First-principles data

| crystal | space group | case | method | remark | result |
|---|---|---|---|---|---|
| chalcopyrite cadmium silicon diarsenide | - | shear strain of +4.5% between the [110] and [001] directions | r2SCAN meta-GGA | - | E_strained − E_unstrained 7.188 meV atom⁻¹; tangential stress 2.133 GPa |
| Ba2SrTiSn2O9 | P-3m1 | - | rigid-ion Morse (force field) | - | elastic constant C44 83.30 GPa; frequency of the highest optical mode at Γ in the computed cell 808.8 1/cm; Poisson's ratio (Voigt–Reuss–Hill average) 0.259; polycrystalline longitudinal elastic wave velocity vl 6.517 km s⁻¹; polycrystalline shear wave velocity 3.715 km s⁻¹; elastic-constant Debye temperature TD 517.5 K |
| SrAgPt2Sn | I-4m2 | in the unit cell of SrMgPt2Sn | DFT (PBEsol) | - | room-temperature resistivity 19.4 uOhm cm |
| InGa2Sn | Fm-3m | - | LAK | doubtful | D(E) averaged from about 0.2 eV below to about 0.2 eV above EF 0.384 states/eV per atom |